Crystal & Space group & Case & Method & Remark & Result \\
\hline
clean Rh(111) surface & - & band of the antisymmetric C-H stretch of CH3 bonded to Al (2 modes per cell) at the reacting site after the step AlMe3 → AlMe2* + Me*, simulation cell of 1.0 nm² & r²SCAN+rVV10 & the product may have lower forms & d$_{avg}$ of the bonds involved in the stretching mode 1.095 Å; axial component of the bond's Cartesian interatomic force constant 30.1 eV/Å² \\
amorphous In-Zn oxide (In:Zn = 5:1) & - & O atom (bonded to 4 In; 2.62 Å from the defect) at interstitial H (charge -1; as H on metal; nearest metals In at 1.9 Å, In at 1.9 Å, In at 3.1 Å, In at 3.3 Å and Zn at 3.4 Å) & r2SCAN meta-GGA & such values missed their lab check; a learned potential made the glass; usually not the lowest form at this charge & ¹⁷O quadrupole coupling constant (C_Q) -2.01 MHz; η (EFG) 0.67 \\
tantalum nitride (TaN) & P-6m2 & Cl bound to the N vacancy, Cl coordinated by 6 Ta and 8 N & r2SCAN meta-GGA & not checked against measurements; the small cell strains the interstitial, raising its energy & interstitial Cl–vacancy binding energy without zero-point correction (positive = attractive) 8.56 eV; vacancy trapping energy of interstitial chlorine with zero-point correction (positive when trapping is favorable) 8.56 eV \\
β-Si$_3$N$_4$(0001) with 6.0 NH$_2$/nm² and 6.0 NH/nm² & - & band of the bend of NH bonded to two Si (mixed with the torsion of NH2 bonded to Si; the lower in wavenumber of 2 such; one mode per cell) at the reacting site before the step N-H* + N-HfCl3* → (N)2HfCl2* + HCl (earlier: HfCl4 binds at N-H and loses Cl as HCl), simulation cell of 1.5 nm² & r²SCAN+rVV10 & - & participation of the named motion in the band 54 % \\
initial intermediate in aqueous-phase Si–Ge bond breaking by HF in the Si(GeH$_3$)(OH)$_2$–GeH$_3$ cluster model of SiGe & - & 2 further explicit waters, etchant at 1 mol/L, associative path; at this point: adduct & ωB97M-V/SMD//B3LYP-D4 & - & Si-Ge WBO (bond to leaving group) 0.89; central Si atomic charge (IAO) 1.23 e; leaving Ge atom charge (IAO) 0.13 e; WBI(Si–F, new bond) 0.42 \\
SiO2 on the polar faces of 4H-SiC & - & Si atom (bonded to 3 C at 1.90 to 1.95 Å and 1 Si at 2.51 Å; 1.9 Å from the defect's centre; 3.2 Å into the 4H-SiC from the interface at the Si face (0001) of 4H-SiC) at a C vacancy (charge -2; 1.3 Å into the 4H-SiC from the interface at the Si face (0001) of 4H-SiC) in a stack & r²SCAN ΔSCF on HSE06 geometries & atoms' shifts narrowly missed their lab check; one small model of the interface; the frozen core made Si's shifts 12% too large in test molecules & Si 2p binding energy minus its average over interior sites of the 4H-SiC without the defect -1.88 eV \\
N$_2$H$_4$* → NH$_2$NH* + H* on Ru(10-15) already carrying 8.9 × 10¹⁴ NH/cm² & - & A = 1.35 nm² & RPBE//rev-vdW-DF2 & not checked against measurements & surface reaction energy ΔE, each adsorbate in its own cell 0.40 eV \\
reaction Ni(CH2CHCH2)2* → Ni(CH2CHCH2)(CH2CCH2)* + H* on Ni-terminated δ-Ni2Si(100) (axes b < a < c) precovered with 7.6 H per nm² & - & A = 1.05 nm² & harmonic transition-state theory on r²SCAN+rVV10//rev-vdW-DF2 & the same calculation in rev-vdW-DF2 missed its lab check on clean surfaces' barriers; the layer rearranges into a higher form than its reference, and a lower one may exist; the barrier may be too low, as DFT didn't follow the whole path; may be too fast, as any rise to the separated fragments isn't counted & log10 k$_f$(200 °C) in s⁻¹ 4.5; log10 k$_f$(300 °C) in s⁻¹ 6.0; log10 k$_f$(400 °C) in s⁻¹ 7.1; log10 of the reactive uptake coefficient at 300 °C, excluding site blocking by the layer 0.0 \\
amorphous Ga$_2$O$_3$ (a-Ga$_2$O$_3$) & - & O atom (bonded to 3 Ga; 3.24 Å from the defect) at an O vacancy (charge 0; the missing O was bonded to 3 Ga; nearest metals Ga at 1.6 Å, Ga at 1.6 Å, Ga at 2.7 Å, Ga at 3.1 Å and Ga at 3.6 Å) & LAK on r²SCAN geometries & such values missed their lab check; a learned potential made the glass & ¹⁷O quadrupole coupling constant (C_Q) 6.12 MHz \\
chlorinated rutile TiO$_2$(110) surface with 2.6 terminal and 2.6 bridging Cl atoms per nm² & - & etch step *TiCl2 + *O + HF(g) + HF(g) → *TiCl2-F + *O-H + HF(g), where F is shared with Ti (HF splitting its H-F bond over TiCl2 and O, with a second HF as the proton's relay), initial bond lengths of one Ti at the site: Ti–O 1.83, 1.84, 1.96, 2.01 Å and Ti–Cl 2.47, 2.50 Å, 1.15 nm² cell & ωB97M-V//r²SCAN+rVV10 & not checked against measurements; a barrierless path may exist; a higher saddle may lie on the way; includes the strain of a crowded layer; other bonds change too; sensitive to the slab's thickness; the barrier may be largely the molecule's release from another site; the product isn't quite the equation's; the saddle covers only a later part of the step; the saddle covers only part of the step & E$_a$,rev (from the adsorbed products) 1.45 eV \\
CuAu-ordered AlGaAs$_2$ & P-4m2 & $\mathrm{Sr_{Al}}$ defect, ordered alloy & HSE06 hybrid DFT & - & nearest-neighbor Sr-As distance (charge state 0) 2.84 Å; strontium displacement from the lattice site in the 0 charge state 0.69 Å; nearest-neighbor Sr-As distance (charge state -1) 2.88 Å; strontium displacement from the lattice site in the -1 charge state 0.60 Å \\
monoclinic zirconium dioxide & - & $\mathrm{Cd_{Zr}}$ defect, overall spin moment 2 μB when the defect charge is +2, 1 μB when it is +1 & HSE06 hybrid DFT & the same atoms are lower as another defect; the carrier changes its orbital on the way; the host also self-traps holes; from an extrapolated curve; such barriers missed their lab check, and real ones can be far lower & classical hole capture barrier at charge +1 from the configuration coordinate diagram 0.14 eV; Marcus barrier height for hole trapping at the defect with charge +1 0.14 eV \\